First-principles data

compound, space group, functional, result
RbInZrBr6, No. 163, r2SCAN+rVV10, In quadrupolar coupling constant CQ (absolute value) 40.6 MHz; highest In NQR frequency 6.77 MHz; Vzz(Zr) 0.162 ×10²¹ V/m²; (Vxx − Vyy)/Vzz at the Zr site 0.00; Zr quadrupolar coupling constant CQ (absolute value) 0.691 MHz; highest Zr NQR frequency 0.207 MHz
GdCuIn, No. 189, r2SCAN, In quadrupolar coupling constant CQ (absolute value) 127 MHz; highest In NQR frequency 21.1 MHz
C8H9BCuF6N4, No. 125, r2SCAN+rVV10, B quadrupolar coupling constant CQ (absolute value) 0.021 MHz; highest B NQR frequency 0.011 MHz; Vzz(C) 3.26 ×10²¹ V/m²; (Vxx − Vyy)/Vzz at the C site 0.93; Vzz(N) -6.87 ×10²¹ V/m²; (Vxx − Vyy)/Vzz at the N site 0.43
Ba2ZnBiP, No. 11, r2SCAN+rVV10, Bi quadrupolar coupling constant CQ (absolute value) 252 MHz; highest Bi NQR frequency 38.6 MHz; Vzz(P) 3.44 ×10²¹ V/m²; (Vxx − Vyy)/Vzz at the P site 0.98